{"compound": "Au2Pt3", "space_group": "C2/m", "method": "DFT (PBEsol)", "volume [Å³ per atom]": 16}
{"compound": "ordered Sc0.5Ga0.25Al0.25N", "space_group": "C2/m", "method": "DFT (PBEsol)", "remark": "without LO-TO splitting", "top optical phonon [cm⁻¹]": 661}
{"compound": "Nb5Si3", "space_group": "P63/mcm", "system": "Cd substituting for Nb (8-fold site), 1 in 20", "method": "DFT (PBEsol)", "substitution energy [eV]": 2.6}
{"compound": "Sr2Ba5", "system": "(11-20)-oriented film, about 10 Å thick ({110} on the underlying cubic axes)", "method": "vdW-DF3-opt2", "density of states within about 0.2 eV of the Fermi level [states/eV per atom]": 1.295}
{"compound": "Sc4SbTeSeS", "space_group": "P2/m", "method": "DFT-LDA", "volume [Å³ per atom]": 21}
{"compound": "In5CoDy", "space_group": "P4/mmm", "system": "Cd_In center (12-fold site), 1 in 20", "method": "DFT (PBEsol)", "lattice constant a [Å]": 4.508, "lattice constant c [Å]": 7.356, "mean distance from the doped site to its 12 nearest neighbours [Å]": 3.171, "change in volume per atom [%]": -0.314}
{"compound": "diamond-cubic Ge", "space_group": "Fd-3m", "method": "DFT (PBEsol)", "lattice constant a [Å]": 5.687, "measured": "a = 5.658 Å (diamond, table headed low temperature)"}
{"compound": "ScY3O6", "space_group": "R-3", "system": "P_O center (site 2 of 2), 1 in 24", "method": "evGW0@r²SCAN", "computed widest gap near the Fermi level [eV]": 2.732, "computed gap between filled and empty levels [eV]": 2.242}
{"compound": "CdZn2PbSSe3", "space_group": "Pmm2", "method": "PET-OMAD-S (machine-learned potential)", "highest zone-centre vibration of the computed cell [cm⁻¹]": 273.9}
{"compound": "Ni3Co4Fe", "space_group": "R3m", "method": "MEAM (force field)", "bulk modulus [GPa]": 211}
{"compound": "IrSn2", "space_group": "Fm-3m", "system": "(311) surface, 3.8 Å film", "method": "r²SCAN+SOC", "surface energy [J/m²]": 1.1}
{"compound": "GeTe2 (germanium ditelluride)", "system": "(001)-oriented film, about 12 Å thick", "method": "DFT (PBEsol)", "lattice constant a [Å]": 6.297, "lattice constant b [Å]": 6.297, "mean distance to the nearest neighbour [Å]": 2.623, "height between the outermost atoms [Å]": 9.632}
{"compound": "Sr3As2 (strontium arsenide)", "space_group": "P-3m1", "system": "Ge_As center, 1 in 12", "method": "MS0", "net spin moment of the cell [μB]": 1, "largest spin moment on one atom [μB]": 0.227}
{"compound": "YAlGeO5", "space_group": "Pbam", "method": "SevenNet-0+D3(BJ) (machine-learned potential)", "energy of formation [eV per atom]": -2.9}
{"compound": "Pd10Mn", "space_group": "C2/m", "system": "(0 0 1)-oriented surface, 11.8 Å film", "method": "hybrid DFT (HSE06)", "density of states within about 0.2 eV of the Fermi level [states/eV per atom]": 0.468, "spin polarisation near the Fermi level [%]": -59.00, "largest spin moment on one atom [μB]": 4.395}
{"compound": "Ga2MoNb2", "space_group": "P4/mbm", "system": "(1 0 0)-oriented surface, 6.7 Å film", "method": "DFT (r2SCAN)", "computed band gap [eV]": 0.0}
{"compound": "SO3", "space_group": "P21/c", "system": "H substituting for O (site 1 of 3), 1 in 24", "method": "DFT (r2SCAN)", "remark": "doubtful: it includes the strain energy of another functional's geometry", "substitution energy [eV]": 2.5}
{"compound": "Co8Mn3Si5", "space_group": "Pm-3m", "system": "Fe_Mn center, 1 in 6", "method": "DFT (PBEsol)", "substitution energy [eV]": 0.4}
{"compound": "L12 Pt3Sn", "space_group": "Pm-3m", "system": "Al substituting for Pt, 1 in 24", "method": "DFT (PBEsol)", "substitution energy [eV]": -0.4}
{"compound": "Zn3Hf3N", "space_group": "Fd-3m", "system": "Ta_Hf center, 1 in 12", "method": "PET-OMAD-S (machine-learned potential)", "substitution energy [eV]": 0.6}
{"compound": "MgBe2S3", "space_group": "Cc", "system": "(010) surface, 5.5 Å film", "method": "DFT (PBEsol)", "computed smallest direct gap [eV]": 2.804}
{"compound": "AgNiSr3", "space_group": "C2/m", "system": "(0 1 0)-oriented surface, 8.2 Å film", "method": "WC", "remark": "doubtful: it includes the strain energy of another functional's geometry", "surface energy [J/m²]": 0.7}
{"compound": "InSbSnS", "space_group": "R3m", "method": "DFT (PBEsol)", "lowest optical phonon at the zone centre (negative if imaginary) [cm⁻¹]": 48.06}
{"compound": "Ca4GeTe5", "space_group": "I4/mmm", "method": "DFT (PBEsol)", "remark": "doubtful: the k-mesh, or the interpolation on it, may be too coarse", "onset of strong absorption (10 per μm) [eV]": 1.527, "reflectance at 589 nm [%]": 27.36, "refractive index at 589 nm": 2.933, "extinction coefficient at 589 nm": 0.826}
{"compound": "ordered Ga0.625Al0.375P0.625As0.375", "space_group": "Pm", "system": "Si_P center (site 5 of 5), 1 in 10", "method": "WC", "computed gap between filled and empty levels [eV]": 0.000}
{"compound": "AlNiPt2Co2", "space_group": "P4mm", "method": "DFT-LDA", "density of states within about 0.2 eV of the Fermi level [states/eV per atom]": 1.026, "spin polarisation near the Fermi level [%]": -45.56, "largest spin moment on one atom [μB]": 1.804}
{"compound": "Hf2Si (dihafnium silicide)", "space_group": "I4/mcm", "system": "Ru_Hf center, 1 in 16", "method": "DFT (PBEsol)", "substitution energy [eV]": 0.8}
{"compound": "FePdNi6", "space_group": "P-6m2", "system": "Pt substituting for Ni (site 1 of 2), 1 in 18", "method": "r²SCAN+rVV10", "remark": "doubtful: it includes the strain energy of another functional's geometry", "substitution energy [eV]": -0.3}
{"compound": "W2Nb2Ti3N7", "space_group": "P3m1", "system": "Pb_W center (site 2 of 2), 12.5% Pb", "method": "hybrid DFT (HSE06)", "density of states within about 0.4 eV of the Fermi level [states/eV per atom]": 0.272}
{"compound": "TaCaGe", "space_group": "P4/nmm", "method": "HSE12s", "density of states within about 0.4 eV of the Fermi level [states/eV per atom]": 0.470}
{"compound": "CoPdAs6", "space_group": "C2/m", "method": "hybrid DFT (HSE06)", "remark": "doubtful", "density of states within about 0.4 eV of the Fermi level [states/eV per atom]": 0.302}
{"compound": "Ga3Al2P5", "space_group": "Imm2", "system": "(100) surface, 3.9 Å film", "method": "HISS", "electron affinity [eV]": 3.5}